Calculated properties

formula; symmetry; method; remark; result
Ni2PtAl; #119; r2SCAN; -; "density of states at the Fermi level with spin-orbit coupling 1.09 per eV per atom; cohesive energy with SOC 5.01 eV per atom"
Ca2Pt4GaAl3; #115; r2SCAN; -; "Ca-3d N(E_F) per eV per Ca atom 0.40; Pt-5d N(E_F) per eV per Pt atom 0.37; Ga-4s N(E_F) per eV per Ga atom 0.047; Ga-4p N(E_F) per eV per Ga atom 0.57; Al-3p N(E_F) per eV per Al atom 0.46"
SrZnFe(PO4)2; #2; HSE06; -; max. abs. magnetic moment per Fe atom (within atomic spheres) 3.43 μ_B
BaNi2(PO4)2; #148; r²SCAN+U; -; calculated minimum direct energy gap 4.33 eV
LaY3; #194; r2SCAN; -; "per-atom electron population of the occupied La(5d) states 2.5; mean energy of the filled lanthanum 5d states measured from the Fermi level -1.06 eV; per-atom electron population of the occupied La(4f) states 0.1; mean energy of the filled lanthanum 4f states measured from the Fermi level -0.60 eV; per-atom electron population of the occupied Y(4d) states 1.9; mean energy of the filled yttrium 4d states measured from the Fermi level -0.94 eV"
Ti2Ni9Sn; #123; r2SCAN; -; "interband ε_2 at 0.5 eV 17; interband ε_2 at 0.75 eV 50; interband ε_2 at 1 eV 50; interband ε_2 at 1.25 eV 58; interband ε_2 at 1.5 eV 60; interband ε_2 at 2 eV 33"
NiTa2Te2O10; #2; r²SCAN+U; -; "elastic modulus c45 -2.7 GPa; elastic modulus c46 -6.4 GPa; elastic modulus c56 2.7 GPa"
AgReCl6; #12; HSE06; -; calculated minimum direct energy gap 1.07 eV
CsYGe2Cl8; #2; r²SCAN+rVV10; -; atomic volume 30.7 Å³ per atom
Y3Ir2PtIn2Sn; #38; r2SCAN; -; "λ_dip (reflectance) 620 nm; R_min at the reflectivity dip 45 %"
Y6MoO12; #148; r2SCAN; -; "modulus of rigidity 71.3 GPa; elastic modulus 185 GPa; Poisson's ratio ν 0.30; density 5.33 g/cm^3; bulk modulus B 155 GPa; universal anisotropy index A^U 0.21"
La2Ce3AcN6; #12; HSE06; -; max. abs. magnetic moment per Ce atom (within atomic spheres) 0.83 μ_B
TlCrWO6; #149; r²SCAN+U; -; "in-plane electron effective mass m*_ab 0.82 m₀; m_e* along c 0.99 m₀"
BiVSe2; #5; r2SCAN; metallic, and in good metals electrons carry most of the heat; "Pugh ratio (K/G) 3.26; longitudinal sound velocity 3.56 km/s; transverse sound velocity 1.66 km/s; average sound speed v_avg 1.87 km/s; T_D 191 K; minimum lattice thermal conductivity 0.45 W/mK"
GaAlS3; #9; GW (G0W0@r²SCAN); -; calculated bandgap 3.95 eV
FePt3Cu; #15; r2SCAN; -; "plasma energy 4.80 eV; v_F,rms 4.45 ×10⁵ m/s; product of electrical resistivity ρ and carrier mean free path λ 12.1 ×10⁻¹⁶ Ω m²; smallest principal plasma frequency 3.74 eV; maximum Drude plasma frequency 5.51 eV; product of resistivity and electron mean free path along the most favourable axis 9.19 ×10⁻¹⁶ Ω m²"
Y4AuTeSe2; #10; r²SCAN+rVV10; -; density of states at the Fermi level with spin-orbit coupling 0.48 per eV per atom
Nb2Pt9Al; #123; r2SCAN; -; atomic volume 15.4 Å³ per atom
CuInZrSe3; #63; r2SCAN; -; "hole effective mass along the b axis 0.27 m₀; m_h* along c 0.39 m₀; hole effective mass along [100] 0.62 m₀"
Ag2BiGaS4; #31; r²SCAN shifted to the HSE06 gap + SOC; -; "long-wavelength index of refraction 2.74; ε_inf 7.52; RI at 589 nm 3.50; long-wavelength refractive-index anisotropy 0.420; Δn(589 nm) 1.201; threshold energy for direct absorption of 1 per micrometer 1.98 eV"
NaVO(AsO4); #14; r²SCAN+U; -; "Bader volume averaged over Na sites 8.3 Å³; Bader volume averaged over V sites 7.1 Å³; Bader volume averaged over As sites 7.5 Å³; Bader volume averaged over O sites 14.3 Å³"
Li4FeW2SbO12; P1; r²SCAN+U; -; energy separation to the next valence band of the same spin 0.17 eV
CrMn2AlB4; #47; r2SCAN; -; "shortest B–B bond length 1.74 Å; minimum Mn–B interatomic distance 2.17 Å; minimum Cr–B interatomic distance 2.28 Å; minimum Al–B interatomic distance 2.29 Å"
TaNiIrZn; #216; r2SCAN; -; "interband ε_2 at 0.5 eV 87; interband ε_2 at 0.75 eV 90; interband ε_2 at 1 eV 45; interband ε_2 at 1.25 eV 13; interband ε_2 at 1.5 eV 13; interband ε_2 at 2 eV 22"